Calculated properties

## NbSbBr (P3m1), +0.5% isotropic strain within the (0001) plane
AM05 results
mean density of states in a window of roughly ±0.2 eV centred on EF: 0.704 states/eV per atom
average band velocity magnitude at EF: 3.468 10⁵ m/s

## Ti2VMn2Zn3 (Amm2)
revPBE results
remark: doubtful
mean density of states in a window of roughly ±0.2 eV centred on EF: 0.728 states/eV per atom
spin polarisation of the electronic states near the Fermi level: 11.70 %
largest on-site spin moment: 2.360 μB

## Cd4S2SeTe (Pmmm)
LDA results
remark: doubtful
mean density of states in a window of roughly ±0.2 eV centred on EF: 0.192 states/eV per atom

## NbPt3 (Pm-3m)
LDA results
mean density of states in a window of roughly ±0.2 eV centred on EF: 1.310 states/eV per atom
average band velocity magnitude at EF: 2.615 10⁵ m/s
G_VRH: 94.42 GPa
VRH-averaged elastic modulus E: 256.0 GPa
second-order elastic constant C11: 403.8 GPa
second-order elastic constant C12: 240.9 GPa

## RbO (Fm-3m)
rSCAN results
mean density of states in a window of roughly ±0.2 eV centred on EF: 3.707 states/eV per atom
average band velocity magnitude at EF: 1.259 10⁵ m/s

## In2GaNAs2 (Imm2)
PBEsol results
mean density of states in a window of roughly ±0.2 eV centred on EF: 0.090 states/eV per atom

## GaAlNAs (Pmm2)
PBE+D3(BJ) results
mean density of states in a window of roughly ±0.2 eV centred on EF: 0.159 states/eV per atom
average band velocity magnitude at EF: 4.648 10⁵ m/s

## CoNi2Cu2 (R-3m)
PBEsol results
mean density of states in a window of roughly ±0.2 eV centred on EF: 0.968 states/eV per atom
spin polarisation of the electronic states near the Fermi level: -63.59 %
largest on-site spin moment: 1.637 μB

## Nb2InC MAX phase (P63/mmc), -0.75% biaxial strain in the (11-20) plane
optB86b-vdW results
mean density of states in a window of roughly ±0.2 eV centred on EF: 0.455 states/eV per atom

## B2 NiZr
r2SCAN results
mean density of states in a window of roughly ±0.2 eV centred on EF: 1.039 states/eV per atom
average band velocity magnitude at EF: 4.590 10⁵ m/s

## Hf4C3N (R-3m)
SCAN results
mean density of states in a window of roughly ±0.2 eV centred on EF: 0.142 states/eV per atom

## γ-Nb4N3 (I4/mmm)
r2SCAN results
mean density of states in a window of roughly ±0.2 eV centred on EF: 0.371 states/eV per atom